Simulation summary

RPBE on rescaled r²SCAN geometries predicts that a free-standing [001] NW (diameter 0.65 nm) of tetragonal CuAl₂ (space group I4/mcm, #140) (11-atom Al₇Cu₄ repeat unit) (remark: this method missed its lab check on elements' work functions; partly reconstructed from the ideal cut) has a workfunction ϕ of 3.95 eV.

RPBE//rev-vdW-DF2 gives the reaction SiHCl2* → SiCl2* + H* on Si-terminated ZrSi2(021) (axes c < a < b) (remark: the barrier may be too low, as DFT didn't follow the whole path) an activation energy from the adsorbed reactant of 0.58 eV.

r²SCAN predicts that the 11 O atoms (those within 4 Å of the defect) at interstitial H (charge -1; as H on metal; nearest metals Ga at 1.6 Å, Ga at 2.2 Å, Ga at 2.5 Å, Ga at 2.6 Å and Ga at 3.2 Å) in Ga₂O₃ in the amorphous phase (remark: not checked against measurements; a learned potential made the glass; usually not the lowest form at this charge; includes a lasting rearrangement of the glass; without the cell's charged background, about 0.2 eV higher per unit of positive charge) has a mean O 1s ΔBE (initial state, same atoms, defective minus defect-free) of -0.23 eV.

PBEsol gives the band of the antisymmetric C-H stretch of CH3 bonded to Si (6 modes per cell) at the reacting site after the step O-H* + SiMe3(NMe2) → O-SiMe3* + HNMe2 on OH-terminated amorphous Al₂O₃ (7.2 OH nm⁻²) (simulation cell of 1.1 nm²) (remark: one small patch, and a learned potential made the glass; the product may have lower forms) a bond length averaged over the stretching bonds of 1.104 Å.

rev-vdW-DF2 predicts that Hf/N-terminated HfN(100) with adsorbed (CH₃)₃CNH (remark: this method missed its lab check; the program warned about an electronic state) has a ΔE_form with CH₄, NH₃ and H₂ gases as the energy reference of 1.28 eV.

ωB97M-V//ωB97X-D3(BJ) gives the dissociation of gaseous RhCl₂(NH₂)⁻ into RhCl₂⁻ and NH₂ (remark: not checked against measurements; unsure, as CCSD(T) disagrees) an E_diss at 0 K of 1.85 eV.

r²SCAN-D4/SMD//B3LYP-D4 gives the wet-etch step in which aqueous HF₂⁻ breaks the Si-Sn bond of the SiGeSn cluster model Si(OH)₃-SnH₃ (3 additional explicit water molecules, 1 M etchant, associative mechanism) (remark: this method missed its lab check) a Gibbs free energy of the reactant complex relative to the separated reactants at 25 °C of -0.1 kJ/mol, a free energy of the Si–F bond-forming transition state TS1 relative to the isolated reactants at 25 °C of 36.4 kJ/mol, a relative Gibbs energy of intermediate 1 (adduct, 25 °C, separated reactants = 0) of 14.5 kJ/mol, a relative Gibbs energy ΔG of INT2 (bond cleaved, incoming group bound to the central atom, 25 °C, separated reactants as zero) of -42.8 kJ/mol, a G_rel of the 3rd TS (H transfer, T = 25 °C, zero at separated reactants) of -31.6 kJ/mol and a Gibbs free energy of the product complex relative to the separated reactants at 25 °C of -98.3 kJ/mol.

HSE06 (partly with r²SCAN force constants) + T-matrix and Boltzmann transport predicts that Na on B's site in BN (space group F-43m) (charge -2, no free-carrier scattering) (remark: the same calculation in r2SCAN missed its lab check on dopants that give free carriers; the defect's scattering is probably a little low) has a defect density required to reduce the lattice thermal conductivity by 10% at 300 K of 3.1e+18 cm^-3 and a defect density required to reduce the lattice thermal conductivity by 50% at 300 K of 5.8e+19 cm^-3.

HSE06 gives V_O + 2H near the interface of a-Al₂O₃ on bixbyite In₂O₃(001) (site in bixbyite In₂O₃, depth 4.7 Å, origin at interface 1) (remark: one site in one model; the passivant doesn't stay bonded at the defect; not checked against measurements) a binding energy (positive if bound) relative to 2 free H atoms (Fermi level at the VBM of bixbyite In2O3) of 9.19 eV and a binding energy (positive if bound) relative to 2 free H atoms (Fermi level at mid-gap of bixbyite In2O3) of 6.59 eV.

ωB97M-V//ωB97X-D3(BJ) gives gaseous BHF (name: fluorohydridoboron) an energy change on structural relaxation of the cation after vertical ionization of -1.32 eV and an E(anion//anion) − E(anion//neutral) of -0.28 eV.

PBEsol ΔSCF on r²SCAN+rVV10 geometries predicts that a surface Ru atom (bonded to 6 Al and 4 Ru, and to C of the adsorbate; level with the adsorbate-free surface's top heavy atom; one of 2 alike) beside reacted CF (split into C (on Al and Ru) and F (on Al and Ru)) on clean RuAl(110) slab (coverage 1.00 × 10¹⁴ cm⁻²) (remark: its lab check passed, but had no case like this; other products may be lower) has a ΔE_B(Ru 3d5/2) relative to the substrate line of 0.46 eV.

HSE06 on r²SCAN+rVV10 geometries gives yttrium and titanium co-doped monoclinic Hf₀.₅Zr₀.₅O₂ (P21/c) on 6.25% and 3.12% of cation sites respectively, with 1.56% of O sites vacant for charge compensation (zero external stress, random alloy modelled by one Zr₁₅Hf₁₄Y₂TiO₆₃ SQS) (remark: not checked against measurements) a calculated VBM–CBM gap (counting any defect levels) of 4.34 eV.

LAK on r²SCAN geometries gives an O atom (bonded to 2 Ga and 2 Zn; 3.05 Å from the defect) at interstitial H (charge -1; as a hydroxyl; nearest metals Ga at 2.3 Å, Zn at 2.4 Å, Ga at 2.7 Å, Ga at 2.8 Å and Zn at 2.9 Å) in amorphous Ga-Zn oxide (Ga:Zn = 1:2) (remark: such values missed their lab check; a learned potential made the glass; metals trap two of the electrons, and in HSE06 such forms are almost never as stable as charge +1; the sign means little, as η is near 1) a ¹⁷O C_Q of 3.54 MHz.

r²SCAN+rVV10//rev-vdW-DF2 gives single-atom F adsorbate on the Ru(0001) facet (remark: the same calculation in rev-vdW-DF2 missed its lab check) a ΔE_ads (negative for stable adsorption) of -4.22 eV and a formation energy ΔE_f with respect to gaseous HF and H₂ of -0.55 eV.

ωB97M-V//ωB97X-D3(BJ) predicts that dissociative ionization of gas-phase GaHI₂ by electron impact to give GaI₂⁺ + H + 2e⁻ (remark: not checked against measurements) has a thermochemical threshold at 0 K of 10.45 eV.

transition-state theory on optB88-vdW//r²SCAN+rVV10 predicts that the reaction O-H* + HfCpCl3 → O-HfCl3* + CpH (HfCpCl3 = trichloro(cyclopentadienyl)hafnium) at a full inhibitor layer of acetic acid (bound by AcOH + OH* → C2H3O2* + H2O; 3.4 per nm²), less one molecule per cell, on amorphous SiO2 with 4.1 OH per nm² (1.45 nm² cell, gas at 10 Pa) (remark: not checked against measurements; one patch of a glass that a learned potential made; the slab has a lower form; with estimated vibrations) has a log10 of the net rate per site in s⁻¹ at 150 °C, for this reaction in the absence of competing ones of -5.9, a log10 of the net rate per site in s⁻¹ at 250 °C, for this reaction in the absence of competing ones of -5.2 and a log10 of the net rate per site in s⁻¹ at 350 °C, for this reaction in the absence of competing ones of -4.8.